{"compound": "AlTlNa2O4", "space_group": "No. 82", "method": "r2SCAN", "nearest-neighbour bond length d(Al–O) [Å]": 1.77, "nearest-neighbour bond length d(Tl–O) [Å]": 2.15, "nearest-neighbour bond length d(Na–O) [Å]": 2.27}
{"compound": "FeCrZr", "space_group": "No. 38", "method": "r2SCAN", "nearest-neighbour Cr–Cr distance [Å]": 2.47, "nearest-neighbour Fe–Fe distance [Å]": 2.48, "nearest-neighbour bond length d(Cr–Fe) [Å]": 2.50, "nearest-neighbour bond length d(Zr–Cr) [Å]": 2.94, "nearest-neighbour bond length d(Zr–Fe) [Å]": 2.94}